Calculated properties

At the PBEsol+U+V (U and V by linear response) level, FeSb3O7 (C222_1, no. 20) (element: Fe) shows a highest PBEsol+U+V on-site magnetic moment of 3.89 Bohr magnetons.